Simulation summary

Task: estimate the r²SCAN on r²SCAN+rVV10 geometries result for a free-standing Hf$_{0.5}$Zr$_{0.5}$O$_{2}$ slab (parent phase: polar orthorhombic Pca21, orientation: (100), cation layers: 6) (polar axis c, Hf and Zr in alternate planes, 1×2 cell, bare, doped with 1 Ge for Hf per 51 Å² cell, dopants in the outermost cation layer at the face with the lower vacuum level before doping) (remark: the same calculation in r2SCAN+rVV10 missed its lab check; the doped film is only metastable; includes the doped film's leaving its phase with the dopants in the middle).
Answer: segregation energy from the film's middle (negative if favorable) -0.553 eV per Ge

Task: estimate the r²SCAN+rVV10 result for a substrate-free ZrO$_{2}$ film 6 cation layers thick, cut parallel to the ($\bar{1}$11) plane of the monoclinic P21/c crystal (bare, doped with 1 Ge for Zr per 44 Å² cell, dopants in the second cation layer) (remark: this method missed its lab check).
Answer: segregation energy from the film's middle (negative if favorable) -0.045 eV per Ge